1. GeSi (space group P6₃mc): r2SCAN shear modulus of elasticity 64 GPa, Young's modulus 153 GPa
2. TaIr (space group Pmma): r2SCAN shear modulus of elasticity 95 GPa, Young's modulus 256 GPa
3. Mg2Si3O8 (space group C2/m): r2SCAN shear modulus of elasticity 86.4 GPa, Young's modulus 226 GPa
4. Ag (space group P3̄c1): a learned potential, harmonic, on a structure that the potential relaxed and DFT didn't wavenumber of the lowest-lying q = 0 optical phonon computed with an ML potential (negative for an unstable mode) 7 cm-1, MLIP highest zone-center phonon frequency without the non-analytical correction 184 cm-1, lowest cell-doubling zone-boundary phonon frequency (MLIP, imaginary modes shown as negative) 4 cm-1, imaginary soft-mode frequency from an ML potential (most negative value, 0 if none) 0 cm-1, phonon ω_max (MLIP) 184 cm-1, mean phonon frequency ⟨ω⟩ (MLIP) 114 cm-1